Task: estimate the transition-state theory on r²SCAN+rVV10 (no better than guessing on published processes) result for the initial uptake of BCl3 with no inhibitor on bare Si(100), with buckled dimers (p(2×2)) versus amorphous Si2N2O with 1.7 NH2, 3.4 OH and 3.4 NH per nm² (precursor at 10 Pa) (remark: this method missed its lab check on sticking probabilities; first steps on ideal surfaces, not a film's selectivity; one patch of a glass that a learned potential made; the limits are for a further step that takes 1 s or no time; the slab has a lower form; this approach missed its lab check on selectivity; uptake on bare Si may be too high).
Answer: lower bound on log10 of the uptake rate on bare silicon relative to Si$_2$N$_2$O at 500 °C -1.3, lower bound on log10 of the uptake rate on bare silicon relative to Si$_2$N$_2$O at 600 °C -2.8, log10 uptake rate ratio (bare Si/Si$_2$N$_2$O, 500 °C, upper bound) 0.1 and log10 uptake rate ratio (bare Si/Si$_2$N$_2$O, 600 °C, upper bound) 0.2